Calculations on the CH3CH2I* → C2H5* + I* step on an Ru(0001) slab with 1.9 chd per nm² already adsorbed (1.59 nm² cell, chd: 1,3-cyclohexadiene) with r²SCAN+rVV10//rev-vdW-DF2 (remark: the same calculation in rev-vdW-DF2 missed its lab check on clean surfaces' barriers; further bonds break past the saddle) yield an intrinsic activation energy of the surface step, from the adsorbed reactant of 0.17 eV and a reverse reaction barrier with respect to separately adsorbed products of 1.85 eV.
With optB88-vdW//rev-vdW-DF2, we obtain for the reaction SiBrCl* → SiCl* + Br* on Mo/Si-terminated tetragonal MoSi2(110) (remark: the same calculation in rev-vdW-DF2 missed its lab check) an intrinsic activation energy of the surface step, from the adsorbed reactant of 0.06 eV.
With RPBE//rev-vdW-DF2, we obtain for the reaction Ti(CH3)2Cp2* → Ti(cyclo[CCHCHCHCH])(CH3)2(Cp)* + H* on Si-terminated C54-TiSi2(111) precovered with 8.8 Cl per nm² (1.82 nm² cell) (remark: the surface itself rearranges; the layer rearranges into a lower form than its reference; the barrier may be far too high, as the path may not begin at the reactant's lowest pose; counts from the reactant's rearranged layer; the top may be too high, as its layer is in a higher form than the reactant's; may include a further rebuilding of the surface; the reactant is unbound in this method, so this means little) an intrinsic activation energy of the surface step, from the adsorbed reactant of 3.26 eV.
Calculations on Zn(C2H5)2* dissociation to Zn(C2H5)* + C2H5* on Ir(111) with 3.1 acac/nm² preadsorbed (1.61 nm² cell, acac: acetylacetonate) with RPBE//rev-vdW-DF2 (remark: it may split as it lands; the layer has a lower arrangement that the search missed; the layer rearranges into a higher form than its reference, and a lower one may exist; the search may have missed a lower arrangement of the layer; getting through the layer probably has a higher barrier; the reactant is unbound in this method, so this means little) yield an intrinsic activation energy of the surface step, from the adsorbed reactant of 2.18 eV.
With optB88-vdW//rev-vdW-DF2, we obtain for the reaction Hf(CH2)(CH3)Cp2* → Hf(CH3)Cp2* + CH2* on Hf/N-terminated HfN(100) (remark: the same calculation in rev-vdW-DF2 missed its lab check) an intrinsic activation energy of the surface step, from the adsorbed reactant of 1.14 eV.
With optB88-vdW//rev-vdW-DF2, we obtain for the reaction Al(CH3)2Cl* → Al(CH3)2* + Cl* on Al-terminated RuAl(100) precovered with 1.9 PF3 per nm² (1.07 nm² cell) (remark: the same calculation in rev-vdW-DF2 missed its lab check on clean surfaces' barriers; an adsorbed state may be short-lived) an intrinsic activation energy of the surface step, from the adsorbed reactant of 0.44 eV.
With optB88-vdW//rev-vdW-DF2, we obtain for the reaction HI* → H* + I* on Mo(110) precovered with 2.3 (Cp) per nm² (1.75 nm² cell) (remark: the same calculation in rev-vdW-DF2 missed its lab check on clean surfaces' barriers; the saddle is mainly another motion than the bond's breaking) an intrinsic activation energy of the surface step, from the adsorbed reactant of 0.05 eV and a reverse reaction barrier with respect to separately adsorbed products of 2.59 eV.
With rev-vdW-DF2, we obtain for the bond-breaking step CH3C(CH)CH2* → CH3CCH2* + CH* on η2-CuAl(001) (b < c < a) terminated in Al/Cu (remark: this method missed its lab check) an intrinsic activation energy of the surface step, from the adsorbed reactant of 2.32 eV.
With RPBE//rev-vdW-DF2, we obtain for decomposition of surface-bound BH2OC(CH3)(CHC(CH3)(O)) to adsorbed acetylacetonate and adsorbed BH2 on rhodium (100) (acac: acetylacetonate) (remark: a lower, chelated state may have been missed; further bonds break past the saddle) an intrinsic activation energy of the surface step, from the adsorbed reactant of 0.77 eV.
With RPBE//rev-vdW-DF2, we obtain for Ni(CH2CHCH2)2(ads) → Ni(CH2CHCH2)(CH2CHCH)(ads) + H(ads) on Al-terminated NiAl(100) an intrinsic activation energy of the surface step, from the adsorbed reactant of 0.81 eV and a TS energy vs. gas-phase reactant of -1.31 eV.
Calculations on Cl loss from adsorbed SiHCl3 to give SiHCl2* and Cl* on the Co/Si termination of CoSi(100) after preadsorption of 3.4 CO/nm² (1.17 nm² cell) with r²SCAN+rVV10//rev-vdW-DF2 (remark: the same calculation in rev-vdW-DF2 missed its lab check on clean surfaces' barriers; an adsorbed state may be short-lived; only an estimate, as no saddle converged; the slab's lower magnetic state isn't used) yield an intrinsic activation energy of the surface step, from the adsorbed reactant of 0.34 eV.
Calculations on the decomposition of SiH3Cl* to SiH2Cl* + H* over silicon-terminated tetragonal WSi2(112) with preadsorbed fluorine (16.9 atoms/nm²) (1.24 nm² cell) with RPBE//rev-vdW-DF2 (remark: the surface itself rearranges; the layer has a lower arrangement that the search missed; the barrier may be too high, as the path starts above the reactants' lowest state; the layer rearranges into a higher form than its reference, and a lower one may exist; may include a further rebuilding of the surface; the reactant is unbound in this method, so this means little) yield an intrinsic activation energy of the surface step, from the adsorbed reactant of 3.26 eV.
Calculations on the elementary step CH2C* → CH2* + C* on CoSi2(110) with mixed Co/Si termination with rev-vdW-DF2 (remark: this method missed its lab check) yield an intrinsic activation energy of the surface step, from the adsorbed reactant of 1.52 eV.
With rev-vdW-DF2, we obtain for the reaction CHCCHC* → 2 CHC* on Ni/Si-terminated NiSi(010) (axes b < a < c) (remark: this method missed its lab check; the surface itself rearranges) an intrinsic activation energy of the surface step, from the adsorbed reactant of 1.34 eV.
With RPBE//rev-vdW-DF2, we obtain for the reaction SiH2Cl2* → SiH2Cl* + Cl* on Si-terminated PtSi(011) (axes b < a < c) precovered with 4.4 PF3 per nm² (1.58 nm² cell) (remark: the layer has a lower arrangement that the search missed; the surface itself rearranges; the layer rearranges into a higher form than its reference, and a lower one may exist; the search may have missed a lower arrangement of the layer) an intrinsic activation energy of the surface step, from the adsorbed reactant of 1.61 eV, a TS energy vs. gas-phase reactant of 1.71 eV and a transition-state energy relative to that on the clean surface, both referenced to the gas phase of 0.82 eV.
Calculations on the reaction SiBr2I2* → SiBrI2* + Br* on Si-terminated HfSi(210) (axes b < c < a) with rev-vdW-DF2 (remark: this method missed its lab check; an adsorbate has partly split; it probably has a faster way to split) yield an intrinsic activation energy of the surface step, from the adsorbed reactant of 0.16 eV.
Calculations on the dissociation of adsorbed Ni(CH2CHCH2)2 into adsorbed Ni(CH2CHCH2)(CH2CHCH) and H on the Ni-covered, Si-terminated NiSi2(111) surface (15.6 Ni nm⁻²) (1.15 nm² cell) with optB88-vdW//rev-vdW-DF2 (remark: the same calculation in rev-vdW-DF2 missed its lab check on clean surfaces' barriers; an adsorbed state may be short-lived; the barrier may be too low, as DFT didn't follow the whole path) yield an intrinsic activation energy of the surface step, from the adsorbed reactant of 0.56 eV.
With rev-vdW-DF2, we obtain for I elimination from adsorbed cyclo[CH(SiI)CHCHCHCH] to cyclo[CH(Si)CHCHCHCH]* and I* on the ZrSi2(021) surface terminated by Si (axes c < a < b) (remark: this method missed its lab check) an intrinsic activation energy of the surface step, from the adsorbed reactant of 0.22 eV.
Calculations on CH3CHCH(ads) → CH3CCH(ads) + H(ads) on Al-terminated Ni2Al3(10-11) with rev-vdW-DF2 (remark: this method missed its lab check) yield an intrinsic activation energy of the surface step, from the adsorbed reactant of 0.51 eV.
Calculations on the reaction Al(CH3)2(Cp)* → Al(CH3)(Cp)* + CH3* on Al-terminated D023-ZrAl3(110) with optB88-vdW//rev-vdW-DF2 (remark: the same calculation in rev-vdW-DF2 missed its lab check; the saddle has no imaginary mode on a rigid slab) yield an intrinsic activation energy of the surface step, from the adsorbed reactant of 0.00 eV and a TS energy vs. gas-phase reactant of -1.38 eV.
With optB88-vdW//rev-vdW-DF2, we obtain for AlH(CH3)2(ads) → Al(CH3)2(ads) + H(ads) over Cp-precovered (3.0 per nm²) Al/Sc-terminated Al3Sc(111) (2.03 nm² cell) (remark: the same calculation in rev-vdW-DF2 missed its lab check on clean surfaces' barriers; the surface itself rearranges; may include a further rebuilding of the surface) an intrinsic activation energy of the surface step, from the adsorbed reactant of 0.18 eV, a reverse reaction barrier with respect to separately adsorbed products of 0.33 eV and a TS energy vs. gas-phase reactant of -1.24 eV.
With optB88-vdW//rev-vdW-DF2, we obtain for the reaction Cu(Me-amd)* → Cu* + Me-amd* on Al-terminated θ-CuAl2(001) precovered with 6.2 C2H5 per nm² (1.46 nm² cell, Me-amd: N,N'-dimethylacetamidinate) (remark: the same calculation in rev-vdW-DF2 missed its lab check on clean surfaces' barriers; the surface itself rearranges; the layer rearranges into a higher form than its reference, and a lower one may exist; the layer has a lower arrangement that the search missed; the barrier may be far too high, as the path may not begin at the reactant's lowest pose; the saddle has no imaginary mode on a rigid slab) an intrinsic activation energy of the surface step, from the adsorbed reactant of 0.39 eV.
With rev-vdW-DF2, we obtain for the splitting of Al(CH3)3* into Al(CH3)2* and CH3* on the aluminum-terminated (110) face of Al3Ta already carrying 5.7 adsorbed iodine atoms per square nanometer (1.4 nm² cell) (remark: this method missed its lab check on clean surfaces' barriers; the layer rearranges into a higher form than its reference, and a lower one may exist; it may split as it lands; only an estimate, as no saddle converged) an intrinsic activation energy of the surface step, from the adsorbed reactant of 0.41 eV.